DFT results

When a surface Ga atom (bonded to 4 O, and to C of the adsorbate; 1.6 Å below the adsorbate-free surface's top heavy atom) beside intact adsorbed (3-dimethylaminopropyl)dimethylindium on InGaZnO4 (amorphous, bare surface) (coverage 0.86 per nm²) is calculated with r2SCAN ΔSCF on r2SCAN+rVV10 geometries (remark: its lab check passed, but had no case like this; one small patch, and a learned potential made the glass; partly dissociated, with a bond stretched by over 18%; its calibration, in a metal, may not carry over; at best metastable, as a reacted form is lower), the core-level Ga 2p3/2 binding energy (from the vacuum level of the adsorbate-free surface, calibrated to one measured line) is 1122.52 eV. We ran HSE06 ΔSCF on r2SCAN+rVV10 geometries on the clean (010) surface of β-Ga2O3 (remark: its lab check passed, but had no case like this; the surface is metastable, as it has a lower form; its calibration, in a metal, may not carry over) and found that its core-level Ga 2p3/2 binding energy (interior line, about 4 Å deep, from the vacuum level, calibrated to one measured line) is 1123.21 eV. We ran HSE06 ΔSCF on r2SCAN+rVV10 geometries on a Ga atom (bonded to 3 C, and to O of the surface) of intact adsorbed GaMe3 on clean (0001)-oriented α-Al2O3 surface (coverage 0.73 per nm²) (remark: its lab check passed, but had no case like this; its calibration, in a metal, may not carry over; at best metastable, as a reacted form is lower) and found that its core-level Ga 2p3/2 binding energy (from the vacuum level of the adsorbate-free surface, calibrated to one measured line) is 1122.71 eV. When a surface Ga atom (bonded to H and 3 N; level with the surface's top heavy atom; one of 9 alike) of GaN(0001), with H on three in four of the top Ga atoms is calculated with PBEsol ΔSCF on r2SCAN+rVV10 geometries (remark: its lab check passed, but had no case like this; the slab has an unscreened polarization field; its calibration, in a metal, may not carry over), the core-level Ga 2p3/2 binding energy (from the vacuum level, calibrated to one measured line) is 1122.28 eV.